Simulation summary

When V3S2 (I4/mmm) (at 6 gigapascals) is calculated with r²SCAN+D3(BJ), the change in volume is -7.016 %.
We ran PET-MAD-S 1.6+D3(BJ) (machine-learned potential) on In4Se3S (R3m) (at 1 gigapascals) and found that its volume is 28 Å³/atom.
We ran PBEsol on Cs2NaTa3O9 (P-3m1) and found that its shear modulus (Hill average) is 121.3 GPa, its Young's modulus (Hill average) is 301.7 GPa, its elastic constant C11 is 358.5 GPa, its elastic constant C12 is 110.4 GPa and its elastic constant C13 is 125.3 GPa.
We ran PBEsol on PbCdSSe (C2/m) (remark: doubtful) and found that its static permittivity is 70.